Formula; Space group; Functional; Mean interatomic distance between silver and its 2 nearest neighbouring atoms [Å]
Cs2LiAg3Cl4I2; P1; r2SCAN meta-GGA; 2.603